DFT results

Compound, Space group, Case, Method, Remark, Result, measured
CrAsS4, -, two-dimensional crystal, DFT (LDA), -, WF 5.78 eV, -
SrCuF4, No. 88, -, DFT-HSE06, -, calculated energy gap 5.22 eV, -
CH3N3O2Se, No. 2, under biaxial strain of -0.8% in the (010) plane, r2SCAN+D3(BJ), -, calculated energy gap 3.87 eV, -
C2N2S3, No. 62, P = 6 GPa, evGW0@r2SCAN, -, calculated energy gap 4.34 eV, -
Hf2Sn3S4Se6, No. 156, under biaxial strain of +1.5% in the (0001) plane, r2SCAN+D3(BJ), -, effective mass of electrons 0.55 m₀, -
BeCN2, I-42d, +1.5% biaxial strain in the (001) plane, GLLB-SC, doubtful: the differences between the cells may be largely numerical noise or rounding, effective mass of electrons 0.95 m₀, -
C5H5Br5, No. 14, -, rVV10, -, lowest q = 0 optical phonon frequency ν_opt (minus sign if imaginary) 24.41 1/cm, -
Hf6CuTe2, No. 189, -, PET-MAD-S 1.6 (machine-learned potential), without LO-TO splitting, maximum zone-center phonon frequency (no LO-TO splitting) 229 1/cm, -
Ru2PtAl3, No. 65, -, HISS, -, calculated energy gap 0.00 eV, -
Ti3TaC2N2, No. 166, under biaxial strain of +2.25% in the (10-10) plane, DFT-PBEsol, -, lattice strain Δd/d0 of the (10-10) planes -1.254 %, -
MgRh2S4, Fd-3m, -, DFT-r2SCAN, -, bulk elastic modulus 108 GPa, -
CrO, No. 131, under biaxial strain of -2.4% in the (001) plane, DFT-PBEsol, -, lattice strain Δd/d0 of the (001) planes 1.915 %, -
FrNa2Ag3Sb2, R-3m, -, DFT-r2SCAN, doubtful: it relaxed to a cell whose proportions differ from the given one's by over 8%, heat of formation -0.37 eV per atom, -
cubic antiperovskite Ba3SnO, -, under biaxial strain of +2.4% in the (110) plane, mBEEF, -, strain energy 8.319 meV/atom; avg. in-plane stress (+ = tension) 1.831 GPa, -
FeCu12In3, No. 123, +4.5% uniaxial deformation along [100], HSE12s, -, calculated energy gap 0.00 eV, -
WAu5, No. 189, -, vdW-DF, -, volume per atom 18.6 Å3/atom, -
Mg2LaTaO6, R3, -, DFT-PBEsol, -, second-order elastic constant C13 67.59 GPa; second-order elastic constant C33 187.8 GPa; second-order elastic constant C44 56.82 GPa; Hill-averaged Poisson ratio 0.284; polycrystalline longitudinal sound velocity 5.713 km s⁻¹; polycrystalline transverse sound velocity 3.136 km s⁻¹, -
MgCd3SeTe3, No. 156, -, AK13, -, calculated smallest valence-to-conduction band gap at the same k-point 1.866 eV, -
NpRu2Si2, No. 139, -, DFT-PBEsol, -, net spin moment 0.69 μ_B/atom, -
Mg2KAlTe4, I-42m, -, DFT-HSE06, -, calculated smallest valence-to-conduction band gap at the same k-point 2.563 eV, -
ReCo3, No. 194, at the lattice parameters of ReIr3, DFT-r2SCAN, -, electron spin polarization in an energy window around EF -29.69 %; largest single-site spin moment (m_max) 1.871 μ_B, -
TiC, P63/mmc, -, DFT-PBEsol, -, polycrystalline longitudinal sound velocity 9.596 km s⁻¹; polycrystalline transverse sound velocity 5.524 km s⁻¹; Debye temperature from elastic constants 834.1 K, "TiC (Fm-3m): longitudinal speed of sound 10.12 km/s (ceramic, ultrasonic pulse-echo), transverse speed of sound 6.1 km/s (ceramic, 96% dense, pulse-echo ultrasonic), Debye temperature 923 K"
La4NiAg2Ga, R-3m, -, SevenNet-l3i5 (machine-learned potential), -, bulk elastic modulus 50 GPa, -
FeCo2Ge, No. 123, "under biaxial strain of +1.6% in the (001) plane, other dimensions fixed", DFT-PBEsol, -, average distance from each atom to its closest neighbor 2.476 Å; shortest Ge–neighbor distance in the first coordination shell 2.476 Å; longest Ge bond length in the first coordination shell 2.476 Å, -
C14H14Cl2CdN2O, P-1, -, DD-PBE0, -, calculated smallest valence-to-conduction band gap at the same k-point 4.060 eV, -
Cu2ZnZrSe4, No. 39, -, DFT-r2SCAN, -, configurational energy (I-42m ordering taken as zero) 66.74 meV/atom, -
Ti4CoPt, No. 123, -, DFT-PBEsol, -, volume per atom 14.6 Å3/atom, -
Mo4Cu3O12, No. 204, -, DFT-HSE06, doubtful: it includes the strain energy of another functional's geometry, heat of formation -1.50 eV per atom, -
Nb2Co2GaBi, No. 122, -, DFT-r2SCAN, -, bulk elastic modulus 163 GPa, -
AgHg2GaSe2S2, P1, -, DFT-r2SCAN, -, crystallographic density Dx 6.542 g/cc; average distance from each atom to its closest neighbor 2.428 Å; unit-cell parameter a 7.081 Å; b lattice parameter 7.123 Å; lattice constant c 8.429 Å; average distance from the Ga site to its 4 nearest neighbors 2.358 Å, -
BaPbTa2Se6, P4/mmm, -, MACE-MPA-0 (machine-learned potential), -, heat of formation -0.77 eV per atom, -
Fe6Sc2N, No. 123, -, DFT-PBEsol, -, heat of formation -0.20 eV per atom, -